Relaxed structures from a DFT study of these cases:
- an O vacancy with added H near the interface of amorphous Al2O3 on amorphous SiO2
- an O vacancy near the interface of amorphous Al2O3 on amorphous SiO2

They can include metastable forms and reference structures, such as a clean host or a free molecule. Learned potentials proposed many of the starting structures, and made any amorphous part.

A periodic cell (Al52HO147Si35, charge +1), relaxed in r2SCAN:
235
Lattice="11 0 0 0 11 0 0 0 24.3453" pbc="T T T"
Al 2.408 8.424 0.001
Al 5.398 0.94 0.064
O 4.367 2.333 0.095
Al 2.687 2.893 0.157
O 2.982 6.419 0.204
Al 5.87 3.635 0.305
O 1.161 1.982 0.372
Si 8.818 5.026 0.373
Si 6.936 7.117 0.408
O 4.196 8.79 0.413
O 2.365 10.365 0.554
Al 0.864 0.267 0.77
Al 10.63 2.841 0.803
O 7.616 4.153 1.086
O 9.554 1.584 1.233
Al 9.785 7.657 1.158
O 8.049 8.212 1.212
O 9.484 5.931 1.626
Al 3.756 10.106 1.588
O 5.083 0.263 1.7
O 1.888 8.025 1.676
O 2.754 3.523 1.828
Al 2.514 6.398 1.93
O 5.48 3.981 2.046
O 0.054 3.67 2.338
O 10.496 8.444 2.535
O 0.634 10.863 2.531
Al 8.562 1.223 2.565
Al 5.625 6.519 2.572
Al 7.593 9.047 2.736
O 7.521 10.781 2.684
Al 1.204 9.165 2.845
Al 4.137 3.359 2.884
Al 7.166 4.016 2.902
Al 10.166 5.047 2.983
O 3.903 6.406 3.038
O 7.115 2.186 3.068
O 5.946 8.298 3.052
Al 5.921 0.829 3.237
Al 1.583 3.678 3.211
O 1.567 5.561 3.215
O 3.076 9.878 3.178
O 8.753 4.242 3.692
O 4.494 1.908 3.799
O 6.408 5.487 3.826
Al 0.348 0.849 3.968
O 9.63 1.326 3.979
O 1.652 2.034 4.025
H 5.714 8.438 3.988
O 8.438 8.355 4.072
O 3.132 3.965 4.273
O 10.185 6.176 4.283
Al 10.216 7.916 4.305
O 0.967 8.512 4.479
Al 2.991 5.775 4.614
O 5.569 10.682 4.61
Al 3.841 10.255 4.705
Al 3.194 2.212 5.098
Al 9.399 2.361 5.406
O 10.833 3.37 5.393
Al 9.134 5.13 5.371
O 0.269 10.848 5.469
Al 6.185 5.903 5.634
O 3.538 8.75 5.592
O 3.002 0.467 5.67
O 4.355 5.735 5.73
Al 7.92 8.164 5.781
O 7.959 6.338 5.923
O 6.079 7.736 5.972
Al 1.843 8.281 5.959
O 8.36 3.613 6.076
O 1.958 6.54 6.079
O 7.997 9.997 6.072
O 9.85 8.267 6.167
Al 6.514 10.966 6.186
Al 9.7 10.409 6.434
O 6.531 1.623 6.511
Al 1.579 0.098 6.646
O 9.506 1.211 6.72
O 3.485 2.965 6.689
O 10.277 5.474 6.737
O 6.046 4.558 6.906
Al 4.721 8.453 6.868
Al 10.964 3.92 7.039
Al 7.052 3.131 7.11
Al 4.3 4.579 7.214
O 5.607 9.929 7.215
O 1.671 9.454 7.353
Al 9.832 6.906 7.639
O 1.256 1.447 7.699
O 1.537 4.224 7.676
Al 1.833 5.94 7.823
O 10.119 10.455 8.173
Al 10.498 1.296 8.342
Al 2.507 2.808 8.275
O 3.546 5.897 8.287
O 10.106 3.088 8.364
O 0.468 6.961 8.454
O 8.735 8.108 8.486
O 3.987 8.731 8.494
O 8.69 5.68 8.731
O 7.312 3.283 8.905
O 4.221 3.63 8.947
Al 2.426 9.355 9.02
Al 5.689 9.599 8.974
Al 8.91 9.699 9.212
Al 8.945 4.026 9.326
O 7.302 10.396 9.273
Al 7.725 6.984 9.395
O 6.206 7.911 9.588
O 5.033 0.115 9.677
Al 5.801 3.645 9.813
O 1.91 2.706 9.945
O 2.412 10.848 9.946
Al 3.708 5.336 10.108
O 1.765 5.435 10.132
O 10.821 1.012 10.169
Al 0.685 6.857 10.241
O 1.893 8.192 10.301
O 5.61 5.293 10.354
Al 6.65 0.652 10.477
Al 1.563 1.217 10.827
O 9.478 9.862 10.825
O 8.278 1.237 10.87
O 9.774 4.143 10.86
O 5.888 2.406 11.08
O 7.765 6.743 11.124
O 4 6.857 11.11
O 10.303 7.245 11.143
Al 4.02 10.832 11.094
Si 9.622 0.41 11.191
Al 5.852 6.968 11.213
Al 1.509 3.944 11.269
Si 2.935 7.975 11.615
O 3.316 4.146 11.663
O 3.701 9.315 11.843
O 5.8 10.925 11.907
O 3.053 0.953 12.068
Si 9.049 7.07 12.127
O 0.922 2.356 12.197
O 7.583 3.98 12.177
Si 9.165 4.282 12.36
Si 6.424 2.971 12.572
O 0.892 4.972 12.567
O 10.149 0.615 12.703
O 1.992 7.383 12.76
O 6.014 7.778 12.767
O 9.253 5.743 13.021
O 8.589 8.248 13.124
Si 10.758 1.995 13.314
O 5.31 3.888 13.305
Si 3.702 4.032 13.262
O 9.709 3.191 13.389
Si 6.094 0.252 13.47
O 6.853 1.7 13.476
Si 1.629 5.989 13.551
Si 3.232 1.103 13.704
Si 7.091 8.424 13.774
O 3.117 2.692 13.985
O 3.058 5.311 14.023
O 6.912 10.032 14.081
O 4.654 0.496 14.16
O 2.136 0.229 14.488
O 0.666 6.429 14.745
O 0.124 1.724 14.853
O 7.04 7.749 15.239
Si 1.055 0.655 15.623
Si 10.997 6.545 16.193
O 0.274 10.387 16.2
O 9.819 5.451 16.418
O 10.352 8.012 16.448
O 1.798 1.378 16.837
Si 6.882 7.878 16.834
O 5.411 7.353 17.249
O 1.18 6.312 17.259
Si 10.702 9.343 17.294
O 7.12 9.454 17.284
O 7.808 6.753 17.536
O 8.181 1.21 17.611
O 1.75 3.796 17.728
Si 8.847 5.542 17.72
O 8.184 4.043 17.922
O 3.233 8.397 17.972
O 9.462 9.993 18.087
Si 7.983 10.611 18.077
Si 1.864 2.262 18.163
Si 1.902 5.305 18.272
O 3.456 5.763 18.319
Si 4.255 7.185 18.327
O 0.713 8.952 18.483
Si 8.01 2.557 18.57
O 3.291 1.997 18.886
O 9.763 6.08 18.951
Si 2.199 8.992 19.054
O 6.52 2.308 19.207
O 0.738 1.769 19.252
O 2.558 10.515 19.366
O 7.277 10.793 19.547
O 1.151 5.335 19.719
O 9.055 2.509 19.84
O 4.787 7.351 19.875
Si 3.302 0.796 19.971
Si 6.312 0.972 20.121
Si 10.694 5.832 20.247
O 4.816 0.413 20.25
O 2.37 8.072 20.384
Si 0.779 1.424 20.853
O 9.801 4.787 21.087
Si 3.73 7.546 21.094
O 2.368 1.266 21.243
Si 9.591 3.228 21.2
O 10.948 0.127 21.334
O 10.946 6.998 21.299
O 6.602 1.39 21.641
O 0.03 2.622 21.64
O 3.559 6.207 21.976
O 4.241 8.707 22.118
O 9.825 9.033 22.242
O 8.488 3.005 22.373
Si 10.963 7.918 22.61
Si 10.071 10.575 22.596
Si 7.71 1.656 22.745
O 8.677 0.391 22.809
O 1.469 8.424 22.93
O 2.574 4.145 23.351
Si 3.587 5.386 23.367
Si 5.133 9.054 23.393
O 5.522 10.587 23.409
O 6.348 8.029 23.553
O 5.104 4.926 23.767
O 7.962 6.133 23.914
O 10.507 7.276 24.023
O 10.79 10.573 24.022
O 6.805 2.01 24.113
O 10.007 4.133 24.183

A periodic cell (Al52HO147Si35, charge +1), relaxed in r2SCAN:
235
Lattice="11 0 0 0 11 0 0 0 24.3453" pbc="T T T"
O 4.473 2.287 0.045
Al 5.427 0.811 0.134
Al 2.759 2.829 0.125
Si 6.333 6.382 0.072
O 1.159 2.02 0.305
O 4.082 8.688 0.285
H 7.84 8.822 0.276
Al 5.947 3.473 0.37
Si 8.802 5.043 0.385
O 3.143 6.096 0.375
O 2.595 10.539 0.657
Al 10.591 2.814 0.793
Al 1.029 0.335 0.855
O 7.613 4.128 1.094
O 8.223 8.611 1.138
O 9.519 1.539 1.19
Al 9.803 7.716 1.161
O 1.855 8.109 1.55
O 9.418 6.002 1.607
O 5.104 0.265 1.79
O 2.76 3.398 1.804
Al 4.173 9.736 1.806
Al 2.394 6.457 1.882
O 5.464 3.936 2.034
O 10.95 3.544 2.364
O 10.535 8.462 2.547
O 5.668 8.568 2.533
Al 8.546 1.284 2.573
Al 5.469 6.74 2.568
O 0.699 10.886 2.562
Al 7.375 9.153 2.682
O 7.479 10.885 2.757
Al 4.106 3.424 2.912
Al 7.151 4.125 2.916
Al 10.297 5.139 2.925
O 1.269 5.521 2.875
Al 1.261 9.178 2.87
O 7.127 2.283 3.124
Al 1.535 3.661 3.12
O 3.718 6.527 3.112
O 3.107 9.765 3.216
Al 5.92 0.923 3.305
O 8.76 4.381 3.636
O 6.308 5.638 3.764
O 4.5 2.024 3.877
O 8.279 8.348 3.948
Al 0.347 0.875 3.982
O 9.636 1.352 3.967
O 1.653 2.058 4.029
O 3.009 4.098 4.209
O 10.199 6.241 4.272
Al 10.161 7.97 4.265
O 0.961 8.524 4.494
O 5.535 10.752 4.644
Al 3.041 5.844 4.699
Al 3.851 10.21 4.738
Al 3.156 2.212 5.103
Al 9.134 5.167 5.298
Al 9.388 2.376 5.395
O 10.826 3.371 5.393
O 0.243 10.867 5.473
Al 6.189 5.94 5.641
O 2.975 0.455 5.657
Al 7.848 8.199 5.697
O 3.525 8.732 5.655
O 4.38 5.726 5.768
O 7.958 6.365 5.863
O 8.339 3.639 6.016
Al 1.822 8.29 5.975
O 7.952 10.027 6.03
O 1.952 6.537 6.07
O 6.075 7.727 6.078
O 9.778 8.332 6.095
Al 6.48 -0.001 6.202
Al 9.657 10.42 6.413
Al 1.556 0.098 6.645
O 6.514 1.648 6.558
O 9.471 1.229 6.713
O 3.454 3.001 6.668
O 10.252 5.497 6.704
O 6.066 4.585 6.924
Al 4.716 8.462 6.917
Al 10.933 3.945 7.023
Al 7.071 3.157 7.106
Al 4.319 4.577 7.236
O 5.579 9.959 7.236
O 1.645 9.46 7.37
Al 9.791 6.915 7.608
O 1.242 1.455 7.695
O 1.502 4.234 7.68
Al 1.817 5.939 7.831
O 10.095 10.472 8.154
Al 10.474 1.312 8.323
Al 2.478 2.822 8.261
O 3.531 5.899 8.291
O 10.083 3.107 8.353
O 0.445 6.975 8.428
O 8.738 8.124 8.486
O 3.976 8.749 8.537
O 8.678 5.698 8.72
O 7.315 3.303 8.912
O 4.219 3.628 8.935
Al 2.408 9.372 9.031
Al 5.68 9.622 8.989
Al 8.904 9.715 9.207
Al 8.938 4.047 9.328
O 7.295 10.409 9.286
Al 7.718 7.005 9.39
O 6.199 7.928 9.597
O 5.024 0.138 9.69
Al 5.796 3.653 9.809
O 1.897 2.726 9.939
O 2.398 10.865 9.953
Al 3.693 5.349 10.113
O 1.742 5.455 10.125
O 10.807 1.033 10.158
Al 0.658 6.877 10.218
O 1.868 8.206 10.308
O 5.59 5.299 10.357
Al 6.642 0.666 10.486
Al 1.55 1.236 10.819
O 9.482 9.876 10.817
O 8.27 1.248 10.884
O 9.768 4.16 10.863
O 5.885 2.417 11.082
O 7.753 6.743 11.12
O 3.981 6.871 11.111
O 10.287 7.254 11.139
Al 4.007 10.844 11.098
Si 9.618 0.424 11.186
Al 5.838 6.977 11.208
Al 1.49 3.962 11.263
Si 2.914 7.988 11.62
O 3.3 4.16 11.658
O 3.678 9.329 11.849
O 5.793 10.929 11.915
O 3.05 0.975 12.066
Si 9.034 7.077 12.123
O 0.914 2.37 12.193
O 7.579 3.988 12.189
Si 9.161 4.293 12.365
Si 6.42 2.976 12.574
O 0.885 4.984 12.571
O 10.149 0.625 12.699
O 1.982 7.398 12.776
O 6 7.781 12.767
O 9.245 5.756 13.024
O 8.573 8.259 13.116
Si 10.755 2.004 13.313
O 5.299 3.889 13.302
Si 3.692 4.04 13.257
O 9.71 3.203 13.395
Si 6.085 0.257 13.477
O 6.848 1.704 13.48
Si 1.626 5.996 13.555
Si 3.227 1.117 13.701
Si 7.077 8.425 13.772
O 3.103 2.705 13.987
O 3.058 5.322 14.021
O 6.891 10.03 14.096
O 4.647 0.513 14.166
O 2.133 0.233 14.481
O 0.673 6.413 14.769
O 0.121 1.724 14.854
O 7.04 7.73 15.233
Si 1.048 0.644 15.613
Si 0.007 6.514 16.216
O 0.268 10.364 16.171
O 9.832 5.415 16.446
O 10.367 7.982 16.481
O 1.784 1.341 16.849
Si 6.888 7.845 16.828
O 1.185 6.277 17.288
O 5.418 7.318 17.25
Si 10.72 9.334 17.29
O 7.134 9.419 17.28
O 7.811 6.717 17.532
O 8.165 1.189 17.644
Si 8.851 5.51 17.74
O 1.791 3.758 17.753
O 8.191 4.011 17.968
O 3.254 8.382 17.985
O 9.479 9.982 18.079
Si 7.99 10.576 18.078
Si 1.903 2.219 18.173
Si 1.911 5.269 18.296
O 3.461 5.741 18.346
Si 4.266 7.159 18.334
O 0.747 8.986 18.482
Si 8.044 2.524 18.624
O 3.343 1.933 18.862
O 9.757 6.057 18.977
Si 2.224 8.974 19.072
O 0.798 1.739 19.289
O 6.596 2.274 19.355
O 2.623 10.472 19.456
O 7.293 10.717 19.552
O 1.144 5.284 19.739
O 9.134 2.469 19.854
O 4.809 7.32 19.88
Si 3.362 0.783 20
Si 6.389 0.897 20.203
O 4.866 0.427 20.335
Si 10.689 5.793 20.266
O 2.378 8.011 20.38
Si 0.857 1.439 20.895
O 9.79 4.758 21.115
Si 3.767 7.581 21.098
Si 9.621 3.192 21.23
O 2.449 1.306 21.268
O 10.953 6.967 21.309
O 0.079 0.125 21.416
O 6.75 1.149 21.743
O 0.081 2.629 21.665
O 4.287 8.843 21.995
O 3.686 6.293 22.089
O 9.908 9.044 22.291
O 8.517 2.921 22.394
Si 0.001 7.875 22.624
Si 10.25 10.555 22.693
Si 7.821 1.55 22.846
O 1.522 8.371 22.921
O 8.878 0.366 22.992
O 2.859 4.008 23.216
Si 3.664 5.361 23.397
Si 5.112 8.933 23.362
O 6.138 7.698 23.462
O 5.753 10.368 23.613
O 5.362 5.017 23.783
O 7.849 5.999 23.845
O 10.496 7.25 24.021
O 0.07 10.47 24.079
O 6.871 1.888 24.183
O 10.003 4.154 24.207
Al 2.286 8.903 24.341

A periodic cell (Al52HO147Si35, net moment 1 μB), relaxed in r2SCAN:
235
Lattice="11 0 0 0 11 0 0 0 24.3453" pbc="T T T"
Si 7.149 7.359 0.043
Al 2.354 8.377 0.041
Al 5.38 1.01 0.111
Al 2.527 2.923 0.154
O 2.759 6.401 0.217
O 4.185 8.736 0.339
O 1.069 1.971 0.377
Si 8.921 5.203 0.358
O 4.118 2.185 0.511
O 2.292 10.304 0.574
Al 0.795 0.24 0.737
Al 5.925 5.317 0.718
Al 10.534 2.804 0.85
O 7.59 4.567 1.107
O 9.532 1.464 1.19
Al 9.876 7.754 1.188
O 8.102 8.265 1.185
Al 3.747 10.085 1.532
O 9.627 6.038 1.607
O 5.13 0.168 1.715
O 1.9 8.05 1.748
O 2.672 3.719 1.786
Al 2.355 6.364 1.987
O 5.452 4.201 2.105
Al 4.229 2.993 2.159
O 10.922 3.52 2.416
Al 8.51 1.226 2.527
O 0.585 10.888 2.51
O 10.487 8.546 2.592
Al 7.559 9.041 2.72
O 7.493 10.783 2.753
Al 7.142 4.104 2.939
O 1.16 5.533 2.949
Al 1.23 9.23 2.874
O 7.08 2.247 2.999
Al 10.316 5.14 2.976
Al 5.341 6.52 2.962
O 5.881 8.313 3.055
Al 5.912 0.848 3.22
Al 1.531 3.695 3.186
O 3.071 9.931 3.157
O 3.595 6.484 3.326
O 4.431 2.01 3.627
O 8.754 4.377 3.663
Al 0.298 0.921 3.915
O 1.67 2.004 3.889
H 5.631 8.689 3.916
O 9.556 1.349 3.968
O 6.367 5.529 4.039
O 8.382 8.357 4.078
O 10.14 6.26 4.324
Al 10.199 7.987 4.321
O 2.728 4.093 4.479
O 0.969 8.559 4.51
O 5.525 10.763 4.631
Al 3.79 10.356 4.684
Al 2.975 5.766 4.883
Al 3.151 2.373 4.995
Al 9.091 5.193 5.335
Al 9.374 2.361 5.414
O 10.864 3.26 5.429
O 0.233 10.922 5.449
O 2.978 0.581 5.634
O 3.53 8.843 5.598
Al 6.209 5.935 5.812
Al 7.898 8.222 5.795
O 4.383 5.74 5.892
O 8.338 3.649 6.042
O 6.073 7.768 6.05
Al 1.843 8.346 5.981
O 7.995 6.408 6.074
O 7.962 10.043 6.078
Al 6.489 0.022 6.197
O 1.962 6.615 6.197
O 9.831 8.359 6.169
Al 9.683 10.428 6.431
O 6.52 1.673 6.536
Al 1.565 0.175 6.595
O 3.525 2.973 6.703
O 10.271 5.457 6.717
O 9.447 1.228 6.751
Al 4.705 8.533 6.866
Al 10.974 3.915 7.022
Al 7.085 3.154 7.147
O 6.087 4.599 7.07
O 5.596 9.991 7.247
Al 4.323 4.555 7.314
O 1.665 9.534 7.351
Al 9.77 6.882 7.61
O 1.239 1.469 7.713
O 1.538 4.239 7.685
Al 1.815 5.946 7.928
O 10.107 10.471 8.178
Al 10.479 1.31 8.339
Al 2.5 2.808 8.256
O 10.111 3.107 8.375
O 3.533 5.874 8.38
O 0.405 6.966 8.476
O 8.719 8.113 8.5
O 3.973 8.75 8.499
O 8.684 5.686 8.766
O 7.345 3.265 8.954
O 4.238 3.606 8.997
Al 2.409 9.391 9.01
Al 5.69 9.606 8.993
Al 8.915 9.703 9.217
Al 8.962 4.035 9.347
O 7.303 10.392 9.312
Al 7.717 6.995 9.421
O 6.191 7.917 9.627
O 5.034 0.113 9.709
Al 5.822 3.645 9.841
O 1.898 2.733 9.94
O 2.406 10.864 9.963
O 10.81 1.028 10.177
Al 3.706 5.327 10.158
O 1.717 5.463 10.15
Al 0.641 6.894 10.252
O 1.879 8.21 10.299
O 5.607 5.285 10.412
Al 6.649 0.643 10.513
Al 1.558 1.242 10.816
O 9.496 9.862 10.83
O 8.272 1.224 10.924
O 9.769 4.154 10.893
O 5.892 2.399 11.109
O 3.985 6.865 11.141
Al 4.006 10.832 11.107
Si 9.629 0.408 11.206
O 7.756 6.755 11.154
Al 5.841 6.97 11.247
O 10.292 7.266 11.203
Al 1.473 3.962 11.267
Si 2.908 7.984 11.623
O 3.286 4.16 11.678
O 3.667 9.326 11.873
O 5.793 10.911 11.94
O 3.069 0.994 12.053
O 0.913 2.368 12.193
O 7.57 3.979 12.221
Si 9.03 7.08 12.167
Si 9.152 4.288 12.389
Si 6.413 2.962 12.601
O 0.873 4.965 12.594
O 10.164 0.614 12.717
O 1.963 7.383 12.766
O 6 7.76 12.817
O 9.231 5.748 13.056
O 8.566 8.258 13.163
Si 10.759 2.005 13.317
O 5.284 3.873 13.321
Si 3.678 4.031 13.275
O 9.7 3.19 13.407
Si 6.07 0.244 13.503
O 6.834 1.692 13.513
Si 1.614 5.988 13.566
Si 3.213 1.11 13.69
Si 7.072 8.413 13.826
O 3.085 2.694 13.997
O 3.049 5.318 14.035
O 6.869 10.019 14.137
O 4.625 0.503 14.178
O 2.092 0.204 14.403
O 0.663 6.405 14.779
O 0.14 1.754 14.856
O 7.056 7.73 15.29
Si 1.053 0.636 15.575
O 0.222 10.393 16.131
Si 10.989 6.527 16.225
O 10.349 8.001 16.436
O 9.815 5.439 16.485
O 1.88 1.305 16.764
Si 6.885 7.838 16.89
O 1.153 6.287 17.308
O 5.432 7.237 17.266
O 7.081 9.42 17.341
Si 10.687 9.354 17.251
O 8.157 1.192 17.609
O 1.69 3.728 17.637
O 7.846 6.756 17.615
Si 8.872 5.531 17.811
O 3.21 8.246 17.874
O 8.214 4.028 17.991
Si 1.884 2.203 18.088
O 9.447 9.978 18.052
Si 7.967 10.595 18.096
Si 1.871 5.208 18.253
O 3.438 5.624 18.257
Si 4.228 7.051 18.294
O 0.74 9.011 18.408
Si 8.028 2.524 18.603
O 3.308 2.01 18.837
Si 2.242 8.976 18.932
O 0.754 1.658 19.139
O 9.786 6.054 19.055
O 2.724 10.486 19.118
O 6.54 2.303 19.242
O 7.314 10.789 19.58
O 1.146 5.178 19.712
O 4.701 7.214 19.849
Si 3.356 0.752 19.865
O 9.079 2.403 19.854
O 4.856 0.407 20.215
Si 6.351 0.97 20.167
Si 10.722 5.685 20.331
O 2.351 8.133 20.309
Si 0.8 1.318 20.743
O 2.376 1.108 21.127
O 9.768 4.645 21.114
Si 3.657 7.526 21.064
O 10.917 0.048 21.178
Si 9.634 3.07 21.239
O 0.141 2.548 21.546
O 0.099 6.736 21.47
O 6.617 1.38 21.682
O 3.323 6.217 21.94
O 4.364 8.616 22.017
O 9.983 8.886 22.108
O 8.665 2.709 22.473
Si 10.095 10.449 22.459
O 8.624 0.086 22.62
Si 0.149 7.871 22.606
Si 7.75 1.422 22.819
O 1.653 8.432 22.818
O 2.459 4.095 23.275
Si 3.364 5.416 23.341
Si 5.066 9.19 23.322
O 5.011 10.771 23.344
O 6.556 8.55 23.458
O 4.872 5.029 23.75
O 8.352 6.39 23.724
O 10.82 10.563 23.875
O 10.798 7.479 24.14
O 6.98 1.583 24.225
O 9.979 4.135 24.231

A periodic cell (Al52HO147Si35, net moment 1 μB), relaxed in r2SCAN:
235
Lattice="11 0 0 0 11 0 0 0 24.3453" pbc="T T T"
Al 5.439 1.064 0.093
Al 2.488 2.84 0.106
Si 7.062 7.437 0.086
O 0.94 2.027 0.231
O 4.023 8.946 0.22
O 4.148 2.228 0.398
Si 8.798 5.282 0.384
O 3.101 6.122 0.421
O 2.225 10.607 0.643
Al 0.512 0.383 0.848
Al 10.474 2.879 0.822
Al 5.813 5.461 0.889
O 7.477 4.666 1.145
O 9.68 1.37 1.22
Al 9.818 7.807 1.176
O 8.062 8.34 1.162
O 9.534 6.1 1.612
O 1.879 8.165 1.585
Al 3.733 10.197 1.571
O 5.127 0.264 1.693
O 2.585 3.52 1.755
Al 2.363 6.499 1.98
Al 4.188 2.947 2.122
O 5.37 4.177 2.078
O 10.852 3.546 2.404
Al 8.53 1.234 2.539
O 10.508 8.533 2.572
O 0.521 10.898 2.585
Al 7.395 9.063 2.748
O 7.486 10.828 2.739
O 1.139 5.554 2.783
Al 10.283 5.19 2.938
O 5.78 8.456 2.916
Al 1.218 9.252 2.873
O 7.101 2.294 2.967
Al 7.066 4.17 2.961
Al 1.493 3.715 3.147
Al 5.286 6.809 3.074
Al 5.933 0.889 3.228
O 3.034 9.961 3.159
O 3.514 6.624 3.379
O 4.415 2.026 3.615
O 8.702 4.453 3.649
O 1.626 2.035 3.911
Al 0.279 0.936 3.988
O 9.539 1.374 3.992
O 6.289 5.611 4.015
O 8.363 8.377 4.044
O 10.186 6.265 4.322
Al 10.176 8 4.303
O 2.69 4.133 4.432
O 0.964 8.563 4.497
Al 3.841 10.332 4.672
O 5.537 10.858 4.652
Al 2.974 5.788 4.889
Al 3.128 2.387 4.972
Al 9.098 5.203 5.319
O 10.834 3.259 5.449
Al 9.347 2.359 5.453
O 0.223 10.92 5.488
O 2.977 0.571 5.603
O 3.53 8.847 5.606
Al 6.199 5.947 5.815
Al 7.861 8.232 5.758
O 4.371 5.732 5.897
O 8.323 3.666 6.039
O 7.995 6.414 6.032
Al 1.843 8.359 5.969
O 6.076 7.75 6.136
O 7.951 10.047 6.083
Al 6.485 0.045 6.205
O 1.951 6.628 6.197
O 9.816 8.366 6.161
Al 9.672 10.411 6.453
Al 1.586 0.174 6.597
O 6.537 1.688 6.581
O 3.5 2.993 6.681
O 10.262 5.469 6.717
O 9.435 1.219 6.777
Al 4.703 8.549 6.874
Al 10.958 3.926 7.033
O 6.084 4.617 7.081
Al 7.086 3.179 7.166
Al 4.318 4.558 7.312
O 5.584 10.014 7.253
O 1.668 9.533 7.354
Al 9.765 6.901 7.6
O 1.245 1.466 7.719
O 1.522 4.248 7.693
Al 1.807 5.957 7.912
Al 2.491 2.816 8.249
O 10.112 10.466 8.197
Al 10.48 1.307 8.344
O 10.105 3.109 8.386
O 3.518 5.871 8.388
O 0.4 6.968 8.481
O 8.732 8.115 8.523
O 3.977 8.754 8.514
O 8.679 5.688 8.767
O 7.344 3.28 8.973
O 4.237 3.597 8.987
Al 2.409 9.388 9.01
Al 5.695 9.61 8.994
Al 8.921 9.703 9.238
O 7.309 10.391 9.323
Al 8.961 4.043 9.359
Al 7.719 6.999 9.428
O 6.195 7.922 9.647
O 5.042 0.117 9.714
Al 5.812 3.642 9.847
O 1.895 2.742 9.939
O 2.409 10.863 9.963
O 10.811 1.03 10.188
Al 3.696 5.335 10.162
O 1.711 5.469 10.178
Al 0.635 6.898 10.253
O 1.873 8.215 10.307
O 5.596 5.281 10.424
Al 6.654 0.641 10.518
Al 1.563 1.246 10.807
O 8.275 1.226 10.94
O 9.77 4.159 10.907
O 9.497 9.865 10.854
O 5.896 2.394 11.117
O 3.983 6.872 11.143
Al 4.007 10.828 11.099
Si 9.633 0.413 11.221
O 7.758 6.751 11.165
O 10.296 7.267 11.224
Al 1.474 3.964 11.274
Al 5.839 6.967 11.252
Si 2.906 7.989 11.626
O 3.291 4.154 11.683
O 3.66 9.333 11.885
O 5.802 10.896 11.945
O 3.087 1.009 12.036
O 0.921 2.368 12.194
O 7.574 3.97 12.245
Si 9.028 7.077 12.18
Si 9.154 4.287 12.404
Si 6.419 2.946 12.609
O 0.886 4.953 12.622
O 10.168 0.622 12.734
O 1.974 7.38 12.778
O 5.992 7.736 12.837
O 9.234 5.747 13.073
O 8.557 8.245 13.189
Si 10.772 2.013 13.323
O 5.288 3.85 13.335
Si 3.684 4.017 13.277
O 9.712 3.195 13.424
Si 6.068 0.228 13.508
O 6.836 1.673 13.523
Si 1.641 5.982 13.573
Si 3.215 1.103 13.671
Si 7.059 8.395 13.845
O 3.082 2.683 14.001
O 3.074 5.311 14.041
O 4.619 0.493 14.178
O 6.85 9.999 14.16
O 2.08 0.178 14.349
O 0.716 6.404 14.806
O 0.172 1.768 14.864
O 7.037 7.712 15.317
Si 1.065 0.609 15.537
O 0.187 10.393 16.093
Si 0.051 6.486 16.252
O 9.852 5.419 16.481
O 10.443 7.964 16.509
O 1.95 1.216 16.727
Si 6.897 7.789 16.919
O 1.193 6.165 17.338
O 5.469 7.14 17.333
Si 10.728 9.364 17.252
O 7.085 9.369 17.391
O 8.189 1.141 17.599
O 7.895 6.726 17.625
O 1.65 3.591 17.723
Si 8.915 5.495 17.806
O 3.178 8.05 17.844
O 8.267 3.987 17.967
Si 1.903 2.05 18.089
O 9.466 9.928 18.068
Si 7.989 10.552 18.11
Si 1.891 5.083 18.291
O 3.474 5.466 18.294
Si 4.235 6.913 18.316
O 0.83 9.147 18.396
Si 8.086 2.486 18.576
O 3.317 1.911 18.87
Si 2.319 8.911 18.891
O 0.795 1.357 19.083
O 9.818 5.983 19.074
O 3.054 10.321 19.052
O 6.595 2.3 19.218
O 7.349 10.782 19.6
O 9.142 2.351 19.826
O 1.179 5.112 19.756
Si 3.443 0.638 19.871
O 4.667 7.135 19.882
Si 6.434 0.999 20.189
O 2.322 8.095 20.297
O 4.935 0.49 20.355
Si 10.743 5.604 20.353
Si 0.838 1.177 20.712
O 2.386 0.846 21.102
O 9.784 4.561 21.14
Si 3.638 7.554 21.077
Si 9.778 2.973 21.197
O 10.829 0.087 21.318
O 0.345 2.574 21.338
O 0.123 6.652 21.495
O 6.806 1.494 21.659
O 4.318 8.736 21.933
O 3.364 6.274 22.037
O 9.982 8.82 22.073
O 9.008 2.443 22.51
Si 10.057 10.349 22.549
Si 0.115 7.794 22.616
O 1.611 8.406 22.818
O 8.559 10.904 22.782
Si 7.863 1.354 22.857
H 5.471 4.449 22.945
O 2.541 4.029 23.207
Si 5.015 9.294 23.26
O 5.11 10.874 23.257
Si 3.346 5.386 23.367
O 6.45 8.565 23.44
O 5.011 4.954 23.626
O 8.218 6.431 23.719
O 10.829 10.372 23.967
O 10.721 7.408 24.126
O 7.053 1.652 24.22
O 9.803 4.17 24.245
Al 2.175 8.926 24.333
